DFT results

With PBEsol + spin-orbit coupling, we obtain for ThPtIn (P-62m) a (1/ρ)(dρ/dT) at room temperature of 0.34 % per K, an electrical resistivity at 77 K of 11 uOhm cm, a 8 nm wire resistivity at room temperature along the best of three axes of 49 uOhm cm, an electronic mean free path λ at room temperature weighted by contribution to the current of 7.3 nm, a τ_Drude (300 K) of 14 fs and a carrier thermal conductivity at room temperature according to the Wiedemann–Franz law of 15 W/m·K.

Calculations on Al₅Ba₅Sn (P-6m2) with DFT (r2SCAN) yield a (1/ρ)(dρ/dT) at room temperature of 0.35 % per K, an electrical resistivity at 77 K of 16 uOhm cm, a 8 nm wire resistivity at room temperature along the best of three axes of 100 uOhm cm, an electronic mean free path λ at room temperature weighted by contribution to the current of 7.3 nm, a τ_Drude (300 K) of 12 fs and a carrier thermal conductivity at room temperature according to the Wiedemann–Franz law of 8.9 W/m·K.

With PBEsol + spin-orbit coupling, we obtain for AuNb₂Sn (I4/mmm) a (1/ρ)(dρ/dT) at room temperature of 0.36 % per K, an electrical resistivity at 77 K of 2.3 uOhm cm, a 8 nm wire resistivity at room temperature along the best of three axes of 31 uOhm cm, an electronic mean free path λ at room temperature weighted by contribution to the current of 13 nm, a τ_Drude (300 K) of 17 fs and a carrier thermal conductivity at room temperature according to the Wiedemann–Franz law of 51 W/m·K.

With PBEsol + spin-orbit coupling, we obtain for Ir₂Si (Pnma) a (1/ρ)(dρ/dT) at room temperature of 0.36 % per K, an electrical resistivity at 77 K of 11 uOhm cm, a 8 nm wire resistivity at room temperature along the best of three axes of 71 uOhm cm, an electronic mean free path λ at room temperature weighted by contribution to the current of 3.3 nm, a τ_Drude (300 K) of 10 fs and a carrier thermal conductivity at room temperature according to the Wiedemann–Franz law of 11 W/m·K.

With PBEsol + spin-orbit coupling, we obtain for LaMg₂Sb₂ (P-3m1) a (1/ρ)(dρ/dT) at room temperature of 0.35 % per K, an electrical resistivity at 77 K of 9.9 uOhm cm, a 8 nm wire resistivity at room temperature along the best of three axes of 49 uOhm cm, an electronic mean free path λ at room temperature weighted by contribution to the current of 5.3 nm, a τ_Drude (300 K) of 10 fs and a carrier thermal conductivity at room temperature according to the Wiedemann–Franz law of 15 W/m·K.

With PBEsol + spin-orbit coupling, we obtain for C₄TaTi₃ (Pm-3m) a (1/ρ)(dρ/dT) at room temperature of 0.51 % per K, an electrical resistivity at 77 K of 0.84 uOhm cm, a 8 nm wire resistivity at room temperature along the best of three axes of 21 uOhm cm, an electronic mean free path λ at room temperature weighted by contribution to the current of 9.7 nm, a τ_Drude (300 K) of 14 fs and a carrier thermal conductivity at room temperature according to the Wiedemann–Franz law of 52 W/m·K.

Calculations on δ-Al₃FeSi₂ (Pbcn) with DFT (r2SCAN) yield a (1/ρ)(dρ/dT) at room temperature of 0.40 % per K, an electrical resistivity at 77 K of 7.2 uOhm cm, a 8 nm wire resistivity at room temperature along the best of three axes of 53 uOhm cm, an electronic mean free path λ at room temperature weighted by contribution to the current of 4.0 nm, a τ_Drude (300 K) of 8.8 fs and a carrier thermal conductivity at room temperature according to the Wiedemann–Franz law of 9.9 W/m·K.

Calculations on Hf₂Ni (I4/mcm) with DFT (r2SCAN) yield a (1/ρ)(dρ/dT) at room temperature of 0.35 % per K, an electrical resistivity at 77 K of 23 uOhm cm, a 8 nm wire resistivity at room temperature along the best of three axes of 110 uOhm cm, an electronic mean free path λ at room temperature weighted by contribution to the current of 3.2 nm, a τ_Drude (300 K) of 11 fs and a carrier thermal conductivity at room temperature according to the Wiedemann–Franz law of 6.5 W/m·K.

Calculations on Ga₃OZr₅ (P6₃/mcm) with DFT (r2SCAN) yield a (1/ρ)(dρ/dT) at room temperature of 0.36 % per K, an electrical resistivity at 77 K of 24 uOhm cm, a 8 nm wire resistivity at room temperature along the best of three axes of 110 uOhm cm, an electronic mean free path λ at room temperature weighted by contribution to the current of 2.3 nm, a τ_Drude (300 K) of 6.1 fs and a carrier thermal conductivity at room temperature according to the Wiedemann–Franz law of 5.3 W/m·K.

With DFT (r2SCAN), we obtain for Rh₂TaZn (I4/mmm) a (1/ρ)(dρ/dT) at room temperature of 0.35 % per K, an electrical resistivity at 77 K of 2.4 uOhm cm, a 8 nm wire resistivity at room temperature along the best of three axes of 7.9 uOhm cm, an electronic mean free path λ at room temperature weighted by contribution to the current of 12 nm, a τ_Drude (300 K) of 15 fs and a carrier thermal conductivity at room temperature according to the Wiedemann–Franz law of 55 W/m·K.

Calculations on Ga₈Rh₃Y₃ (Immm) with DFT (r2SCAN) yield a (1/ρ)(dρ/dT) at room temperature of 0.36 % per K, an electrical resistivity at 77 K of 10 uOhm cm, a 8 nm wire resistivity at room temperature along the best of three axes of 64 uOhm cm, an electronic mean free path λ at room temperature weighted by contribution to the current of 3.9 nm, a τ_Drude (300 K) of 8.2 fs and a carrier thermal conductivity at room temperature according to the Wiedemann–Franz law of 12 W/m·K.

With DFT (r2SCAN), we obtain for Au₂Y (I4/mmm) a (1/ρ)(dρ/dT) at room temperature of 0.35 % per K, an electrical resistivity at 77 K of 2.3 uOhm cm, a 8 nm wire resistivity at room temperature along the best of three axes of 23 uOhm cm, an electronic mean free path λ at room temperature weighted by contribution to the current of 15 nm, a τ_Drude (300 K) of 18 fs and a carrier thermal conductivity at room temperature according to the Wiedemann–Franz law of 67 W/m·K.